Calculations on RbYMg₂Se₄ (space group R-3m, rhombohedral) with an optimally tuned hybrid (PBE-based) yield a tuned fraction of short-range exact exchange of 45.3 % and a spatial spread of the Wannier orbital on which the hybrid functional is tuned of 2.38 Å².